DFT results

crystal	space group	case	functional	volume [Å³ per atom]
trigonal SnSi2Ge3	No. 156	-1.5% (0001) biaxial strain	DFT (PBEsol)	23.1
trigonal Sn2S3Te	No. 156	-	BEEF-vdW	28.0
tetragonal TaHfRu6	No. 123	-	r2SCAN meta-GGA	14.8
rhombohedral MgZn6S7	No. 160	-	PET-OMat-S (machine-learned potential)	20.6
orthorhombic Mg3Hf3Ir3In2Ga	No. 44	-	r2SCAN meta-GGA	17.2
CGe5Si2	Pmm2	-	DFT (PBEsol)	18.7
orthorhombic V5FeRu2	No. 65	-	HSE06 hybrid DFT	12.6
tetragonal Y2SbSe	No. 123	-	r2SCAN meta-GGA	27.1